Computed values

With r²SCAN, we obtain for the (1 1 6) face of HoPd2In7 (I4/mmm) (remark: on (116), with the saddle 0.24 eV below the gas) a r2SCAN H2S(g) dissociative chemisorption barrier of 0.00 eV. With r²SCAN, we obtain for the (1 0 2) face of Cr3Pd13 (I4/mmm) (remark: on (102), with the saddle 0.79 eV below the gas) a r2SCAN H2S(g) dissociative chemisorption barrier of 0.00 eV. With the study of a molecule's splitting in DFT (r2SCAN, on a path from the gas that only a learned potential relaxed), we obtain for the (0 0 1) face of Ba4PdIn3 (Pmm2) (remark: on the first side of (001)) a r2SCAN H2S(g) dissociative chemisorption barrier of 0.00 eV. Calculations on the (1 1 1) face of YPt3P (P4mm) with r²SCAN (remark: on the Pt side of (111), with the saddle 0.75 eV below the gas) yield a r2SCAN H2S(g) dissociative chemisorption barrier of 0.00 eV. With the study of a molecule's splitting in DFT (r2SCAN, on a path from the gas that only a learned potential relaxed), we obtain for the (0001) face of BaThPd2P2 (P-3m1) (remark: on (0001)) a r2SCAN H2S(g) dissociative chemisorption barrier of 0.00 eV. Calculations on the (0001) face of Ca3Ni6SiB2 (R-3m) with r²SCAN (remark: on (0001), with the saddle 0.60 eV below the gas) yield a r2SCAN H2S(g) dissociative chemisorption barrier of 0.00 eV. With r²SCAN, we obtain for the (0001) face of Ni3In (P6_3/mmc) (remark: on (0001), with the saddle 0.73 eV below the gas) a r2SCAN H2S(g) dissociative chemisorption barrier of 0.00 eV. With the study of a molecule's splitting in DFT (r2SCAN, on a path from the gas that only a learned potential relaxed), we obtain for the (101) surface of NdPd2Ge (Pnma) (remark: on (101)) a r2SCAN H2S(g) dissociative chemisorption barrier of 0.00 eV.